Computed values

At the rev-vdW-DF2 level, an ordered monolayer of the thiol C6H6S (R-SH → RS* + H*, R = phenyl, H* on a surface anion) on uncoated hexagonal La<sub>2</sub>O<sub>3</sub> (0001) (2-molecule cell, 4.99 molecules/nm²) (remark: this kind of calculation missed its lab check; such tilts were far too large; includes a rearrangement of the surface) shows an average inclination of the tails to the substrate normal of 28.5 degrees.

According to rev-vdW-DF2, an ordered monolayer of the silanetriol C7H10O3Si (O-H* + R-Si(OH)3 → O-Si(OH)2R* + H2O, R = benzyl) on 4H-SiC(0001), with one OH on each top Si atom (2-molecule cell, 3.49 molecules/nm²) (remark: this kind of calculation missed its lab check; on the hexagonally stacked one of this polytype's two terraces; such tilts were far too large; the silanes aren't cross-linked) has an average inclination of the tails to the substrate normal of 23 degrees.